## NbMo (B2) at Mo richness 1
PBE results
surface energy (mean): 2.67 J/m^2
spread in work function: 318 meV
average surface stress: 2.36 N/m

## TiRu (B₂) at ruthenium richness 1
PBE results
surface energy (mean): 2.63 J/m^2
spread in work function: 311 meV
average surface stress: 2.05 N/m

## AuMg (B₂) at magnesium richness 0.8
Quantum ESPRESSO (PBE, unrelaxed) results
surface energy (mean): 0.821 J/m^2
share of the leading facets: 90.2 %
average work function: 4.06 eV

## TaC (B1) at C richness 0.8
Our DFT code (PBE, five facets) results
surface energy (mean): 1.59 J/m^2
fractional area of exposed {100} planes: 100 %
spread in work function: 0 meV
average surface stress: 4.43 N/m